DFT results

SiO₂(101) (α-cristobalite) terminated by 2.4 OH and 2.4 trimethylsilyloxy groups per nm², band of the bend of OH bonded to Si (mixed with the rock of CH3 bonded to Si; 2 modes per cell) at the reacting site before the step O-H* + HfCl4 → O-HfCl3* + HCl, 1.6 nm² per periodic cell
functional: rev-vdW-DF2
remark: such values missed their lab check in r2SCAN+rVV10; one of several forms of this termination
harmonic vibrational frequency (intensity-weighted average): 850 cm^-1